{"formula": "In₂Ba₃O₆", "sg": "I4/mmm, tetragonal", "xc": "an optimally tuned hybrid (PBE-based, with a spin-orbit correction)", "calculated E_g^dir − E_g (optimally tuned hybrid) [eV]": 0.70}
{"formula": "AgCu2AsS4", "sg": "Pmn21", "xc": "an optimally tuned hybrid (PBE-based, with a spin-orbit correction)", "calculated E_g^dir − E_g (optimally tuned hybrid) [eV]": 0.00}
{"formula": "Ti₄Rb₂O₉", "sg": "C2/m, monoclinic", "xc": "an optimally tuned hybrid (PBE-based, with a spin-orbit correction)", "calculated E_g^dir − E_g (optimally tuned hybrid) [eV]": 0.08}
{"formula": "CuLaTeS", "sg": "P2₁/c, monoclinic", "xc": "an optimally tuned hybrid (PBE-based, with a spin-orbit correction)", "calculated E_g^dir − E_g (optimally tuned hybrid) [eV]": 0.00}
{"formula": "rock-salt SrO", "xc": "an optimally tuned hybrid (PBE-based, with a spin-orbit correction)", "calculated E_g^dir − E_g (optimally tuned hybrid) [eV]": 0.08}
{"formula": "Sc2Ge2O7", "sg": "Fd-3m", "xc": "an optimally tuned hybrid (PBE-based, with a spin-orbit correction)", "calculated E_g^dir − E_g (optimally tuned hybrid) [eV]": 0.10}
{"formula": "pyrite-type GeN2", "sg": "Pa-3", "xc": "an optimally tuned hybrid (PBE-based, with a spin-orbit correction)", "calculated E_g^dir − E_g (optimally tuned hybrid) [eV]": 0.51}
{"formula": "Li₄C₃", "sg": "C2/m, monoclinic", "xc": "an optimally tuned hybrid (PBE-based)", "calculated E_g^dir − E_g (optimally tuned hybrid) [eV]": 1.27, "tuned short-range exact-exchange mixing parameter [%]": 24.7, "spread of the WF selected for tuning [Å²]": 4.26}
{"formula": "chalcopyrite CuBS₂", "xc": "an optimally tuned hybrid (PBE-based, with a spin-orbit correction)", "calculated E_g^dir − E_g (optimally tuned hybrid) [eV]": 0.00}
{"formula": "BaZn2O3", "sg": "Cmc21", "xc": "an optimally tuned hybrid (PBE-based, with a spin-orbit correction)", "calculated E_g^dir − E_g (optimally tuned hybrid) [eV]": 0.00}
{"formula": "AlScTe₃", "sg": "Cmc2₁, orthorhombic", "xc": "an optimally tuned hybrid (PBE-based, with a spin-orbit correction)", "calculated E_g^dir − E_g (optimally tuned hybrid) [eV]": 0.00}
{"formula": "SnCu₂BaS₄", "sg": "P3₁21, trigonal", "xc": "an optimally tuned hybrid (PBE-based, with a spin-orbit correction)", "calculated E_g^dir − E_g (optimally tuned hybrid) [eV]": 0.01}